rhombohedral Rb<sub>3</sub>SbF<sub>6</sub> (space group R3, rhombohedral) by r2SCAN+D4 -> cell volume per atom 20.4 Å³ per atom
orthorhombic Cd<sub>3</sub>HgSSeTe<sub>2</sub> (space group Amm2, orthorhombic) by DFT-PBEsol -> ΔH<sub>f</sub> -0.38 eV/atom
tetragonal Ca<sub>2</sub>SiTe<sub>4</sub> (space group I-42m, tetragonal) by DFT (LDA) -> cell volume per atom 36.4 Å³ per atom
orthorhombic Li<sub>4</sub>CuNCl<sub>2</sub> (space group Immm, orthorhombic) by BEEF-vdW -> cell volume per atom 15.9 Å³ per atom